DFT results

Formula & Case & Functional & Remark & Result \\
\hline
otherwise H-saturated Ge(001)(2×1) & reaction SiH2CH3* + H* → SiH2* + CH4(g) (elimination from an adsorbed fragment; the group's CH3 leaves with the other site's H) at the two atoms of one dimer (Ge-SiH2CH3 and Ge-H), 2.56 nm² simulation cell & ωB97M-V//r2SCAN+rVV10 & not checked against measurements & reaction energy (to the separated products, at the best site found) 1.16 eV \\
Si0.5Ge0.5(100)-(2×1), with one Cl on each dimer atom & etch step (*Si)2SiCl2 + Cl(g) → (*Si)SiCl3 + *Si• (Cl• breaking the Si-Si back bond; once the site has reacted with 1 Cl2), at a site where one Si atom starts bonded to Cl at 2.04, Cl at 2.06, Si at 2.33, Si at 2.34 Å, 1.22 nm² cell & RPBE//r2SCAN+rVV10 & not checked against measurements; includes the strain of a crowded layer; one random arrangement of the alloy; the path was followed in a higher electronic state; without the halogen atom's spin-orbit coupling & reaction energy (from the separated reactants to the product) -1.44 eV \\
the reaction ZrCp2Cl2* → Zr(cyclo[CCHCHCHCH])CpCl2* + H* on Si-terminated ZrSi2(021) (axes c < a < b) & - & optB88-vdW//rev-vdW-DF2 & this method puts whole depositions too far uphill & reaction energy (each species adsorbed separately) -0.86 eV \\
reaction Al(EtCp)Cl2* → AlCl2* + (EtCp)* on Al-terminated NiAl(100) & - & r2SCAN+rVV10//rev-vdW-DF2 & this method puts whole depositions too far uphill; an adsorbate's ring lies on the surface, and has nearly left its metal & reaction energy (each species adsorbed separately) -0.30 eV \\
amorphous GeSe2 & reaction Se-Se + H2S → Se-SH + H-Se of one molecule with one Se-Se bond, at one 2.34 Å bond picked for a low transition state, with the attacked Se bonded to 1 Se and 1 Ge, and the leaving Se to 1 Se and 1 Ge at an angle of 102° to the bond & rev-vdW-DF2 on r2SCAN+rVV10 geometries & the same calculation in r2SCAN+rVV10 missed its lab check on reaction energies; a learned potential made the glass & reaction energy (from the free gas and the empty glass, negative if favourable) 0.64 eV \\
dissociation of adsorbed NH$_{2}$ into adsorbed NH and H on the Al/Ru-terminated RuAl(110) surface & - & optB88-vdW//rev-vdW-DF2 & not checked against measurements & reaction energy (each species adsorbed separately) -0.57 eV \\
reaction Al(CH3CH(CH2)CH3)2Cl* → Al(CH3CH(CH2)CH3)2* + Cl* on Al/Cu-terminated θ-CuAl2(101) & - & RPBE//rev-vdW-DF2 & this method puts whole depositions too far uphill & reaction energy (each species adsorbed separately) 0.02 eV \\
reaction cyclo[CH2CH2CHCHCH]* → CpH* + H* on Mo/Si-terminated tetragonal MoSi2(110) & - & r2SCAN+rVV10//rev-vdW-DF2 & not checked against measurements & reaction energy (each species adsorbed separately) 0.01 eV \\
reaction Al(N(CH3)2)2(hfac)* → Al(N(CH3)2)(hfac)* + N(CH3)2* on Al/Cu-terminated η2-CuAl(001) (axes b < c < a) & hfac: hexafluoroacetylacetonate & rev-vdW-DF2 & this method puts whole depositions too far uphill & reaction energy (each species adsorbed separately) -0.20 eV \\
HCOOH* → HCO* + OH* over Ru(0001) precovered with 4-isopropyltoluene at 0.6 nm⁻² & 1.59 nm² cell, cymene: p-cymene & r2SCAN+rVV10//rev-vdW-DF2 & not checked against measurements; an adsorbed state may be short-lived & reaction energy (each species adsorbed separately) -0.55 eV \\
reaction Ti(CH3)2Cp2* → Ti(CH3)2(Cp)* + (Cp)* on Si-terminated TiSi(210) (axes b < c < a) & - & r2SCAN+rVV10//rev-vdW-DF2 & this method puts whole depositions too far uphill & reaction energy (each species adsorbed separately) -1.10 eV \\
elementary step NH$_{2}$* → NH* + H* on D0₂₃-type ZrAl$_{3}$(110) with Al termination & - & RPBE//rev-vdW-DF2 & not checked against measurements & reaction energy (each species adsorbed separately) 0.36 eV \\
MgF$_{2}$(110) & ligand transfer F* + SiCl3(CH3) → Cl* + SiFCl2(CH3), which hands Cl to a top Mg atom (originally bonded to 5 F), in-plane supercell area: 1.58 nm2 & rev-vdW-DF2//r2SCAN+rVV10 & not checked against measurements; the ligand ends on another atom & reaction energy (from the separated reactants to the separated products) -0.05 eV; desorption energy of the gaseous product 0.37 eV \\
amorphous Nb2O5 & reaction Nb-O + NH3 → Nb-NH2 + H-O of one molecule with one Nb-O bond, at one 2 Å bond picked as typical, with the attacked Nb bonded to 6 O, and the leaving O to 2 Nb at an angle of 148° to the bond & r2SCAN on r2SCAN+rVV10 geometries & the same calculation in r2SCAN+rVV10 missed its lab check on reaction energies; a learned potential made the glass; other bonds change too; the search is unsure in glasses with a metal; the attacked bond doesn't fully break & reaction energy (from the free gas and the empty glass, negative if favourable) 0.68 eV \\
reaction Ti(CH2)* → Ti* + CH2* on Si/Ti-terminated C54-TiSi2(131) (axes a < b < c) & - & optB88-vdW//rev-vdW-DF2 & this method puts whole depositions too far uphill & reaction energy (each species adsorbed separately) -0.08 eV \\
step in which adsorbed CH$_{3}$NC(CH$_{3}$)O and adsorbed O react to give adsorbed CH$_{3}$C(O)NCH$_{2}$ and adsorbed OH on Cu(111) & - & rev-vdW-DF2 & not checked against measurements & reaction energy (each species adsorbed separately) 0.18 eV \\
Si(100)(2×1)-Cl, one Cl atop each dimer atom & etch step (*O)(*Si)(*SiCl)SiCl + Cl(g) → Si-Cl-Si, with the radical bridging the two atoms whose bond has parted (Cl• breaking the Si-Si dimer bond; O inserted in one of its back bonds), in-plane supercell area: 1.18 nm2 & HSE06-D3(BJ)//r2SCAN+rVV10 & not checked against measurements; the product isn't quite the equation's; without the halogen atom's spin-orbit coupling & reaction energy (from the separated reactants to the product, at the best site found) -1.95 eV \\
the reaction Hf(N(CH3)2)3(Cp)* → Hf(N(CH3)2)2(Cp)* + N(CH3)2* on Si-terminated HfSi(210) (axes b < c < a) & - & optB88-vdW//rev-vdW-DF2 & this method puts whole depositions too far uphill & reaction energy (each species adsorbed separately) -1.45 eV \\
reaction Ni(dmap)* → Ni(CH3N(CH3)CH2C(CH3)O)* + H* on Al-terminated Ni2Al3(10-11) & dmap: 1-dimethylamino-2-propoxide & optB88-vdW//rev-vdW-DF2 & this method puts whole depositions too far uphill & reaction energy (each species adsorbed separately) 0.37 eV \\
the reaction CHCHCHCHCCH2C* → CHCCHCHCCH2C* + H* on Ir(100) & - & r2SCAN+rVV10//rev-vdW-DF2 & not checked against measurements & reaction energy (each species adsorbed separately) -0.70 eV \\
HI* → H* + I* on F-precovered Mo(110) (10.7 F/nm²) & periodic surface cell of 1.12 square nanometres & RPBE//rev-vdW-DF2 & not checked against measurements; an adsorbed state may be short-lived; the layer rearranges into a higher form than its reference, and a lower one may exist; the layer has a lower arrangement that the search missed & reaction energy (each species adsorbed separately) -2.23 eV \\
PH* + * → H* + P* on Co/Si-terminated CoSi$_{2}$(110), with * a surface site & - & rev-vdW-DF2 & not checked against measurements & reaction energy (each species adsorbed separately) -0.41 eV \\
otherwise clean AlAs(110) & reaction AsH2* + H* → AsH* + H2(g) (elimination from an adsorbed fragment; the group's H leaves with the other site's H, and its As atom bonds to that site) at two bonded surface atoms (Al-AsH2 and As-H), 1.36 nm² cell & ωB97M-V//r2SCAN+rVV10 & not checked against measurements & reaction energy (to the separated products) 0.69 eV \\
elementary step SiH$_{3}$Cl(ads) → SiH$_{3}$(ads) + Cl(ads) on NiSi(111) terminated by both Ni and Si, at a 1-dimethylamino-2-propoxide precoverage of 1.9 nm⁻² & 1.54 nm² cell, dmap: 1-dimethylamino-2-propoxide & r2SCAN+rVV10//rev-vdW-DF2 & not checked against measurements; the layer has a lower arrangement that the search missed & reaction energy (each species adsorbed separately) -1.15 eV \\